Computed values

formula & space group & system & functional & remark & result \\
\hline
LaMn$_2$ intermetallic & Fd$\bar{3}$m, no. 227 & - & SOGGA & not the ground state; doubtful: it includes the strain energy of another functional's geometry & enthalpy of formation 0.28 eV atom⁻¹ \\
NbTaGa & P63/mmc & - & PBEsol+DMFT & - & computed VBM–CBM gap 0.00 eV \\
AgGa$_3$AsPSe$_2$ & Pmm2, no. 25 & 3 + 3 superlattice & HSE06 & - & D$_{calc}$ 5.181 g/cc; average nearest-neighbor distance 2.439 angstrom; unit-cell parameter a 3.950 angstrom; lattice parameter b 11.85 angstrom; c 11.94 angstrom; mean As–neighbor distance (4 nearest neighbors) 2.440 angstrom \\
LiMgIr$_4$Sn$_4$ intermetallic & Pmm2, no. 25 & 1 + 1 superlattice & r2SCAN & - & density of electronic states g(E) within roughly 0.4 eV on either side of the Fermi level 0.388 states/eV per atom \\